DFT results

monoclinic ordered BaMg$_{0.5}$Zn$_{0.5}$Ge (C2/m, #12)
functional: r²SCAN
formation energy per atom: -0.6 eV/atom

tetragonal intermetallic LuPb$_2$ (I4/mmm, #139)
functional: HSE06
remark: doubtful: it includes the strain energy of another functional's geometry
formation energy per atom: -0.2 eV/atom

Mg2MoWSe8 (P2)
functional: TPSS
remark: doubtful: it includes the strain energy of another functional's geometry
formation energy per atom: -0.5 eV/atom

orthorhombic intermetallic BaIr (Pnma, #62)
functional: optB88-vdW
remark: doubtful: it includes the strain energy of another functional's geometry
formation energy per atom: -0.3 eV/atom

orthorhombic PbCd$_3$SSe$_3$ (Pmm2, #25)
functional: SCAN+rVV10
formation energy per atom: -0.6 eV/atom

monoclinic NaTaOCl$_4$ (C2/m, #12)
functional: r2SCAN+rVV10
formation energy per atom: -2.1 eV/atom

tetragonal ordered Mg$_{0.5}$Cd$_{0.5}$Te (I$\bar{4}$2d, #122)
functional: PBEsol
formation energy per atom: -0.6 eV/atom

hexagonal palladium tungsten phosphide PdWP$_2$ (P6$_3$/mmc, #194)
functional: PET-OMat-S (machine-learned potential)
formation energy per atom: -0.4 eV/atom